crystal & space group & theory & effective mass of electrons [m0] \\
\hline
RbLiSnAs2 & C2/m & r²SCAN+rVV10 & 0.14 \\
LiAgPdF6 & P-31c & r2SCAN meta-GGA & 5.10 \\
YbThSi2O7 & C2, No. 5 & r2SCAN meta-GGA & 0.78 \\
AcSbF8 & P21/m, No. 11 & r2SCAN meta-GGA & 0.97 \\